Simulation summary

| Formula | System | Functional | Remark | Diagonal element of the isotropic on-site force-constant matrix of Al [eV/Å²] |
|---|---|---|---|---|
| beta-carborundum | Al_i defect, net charge +3 e | DFT-PBEsol | - | 29.9 |
| indium(III) arsenide | Al_In defect, zero net charge | DFT-r2SCAN | the host's gap nearly or wholly closes in this functional | 8.5 |
| magnesia | Al_Mg defect, net charge +1 e | DFT-HSE06 | - | 17.0 |